amorphous SiO2 with 4.1 OH per nm², etch step (*O)3Si(OH) + HCOOH(g) → (*O)2Si(OCHO)(OH) + *OH (HCOOH breaking the Si-O back bond), at the Si that starts bonded to O at 1.59, O at 1.62, O at 1.64 and O at 1.65 Å, whose 1.62 Å bond breaks, 1.45 nm² cell; r2SCAN+rVV10 (remark: this method missed its lab check on barriers; one patch of a glass that a learned potential made; one site of one small amorphous model; the saddle may be that of another motion; the surface is metastable, as it has a lower form); E_act (adsorbed reactants → TS): 1.38 eV; ΔE‡ measured from the separated reactants: 0.45 eV; E_a,rev: 0.10 eV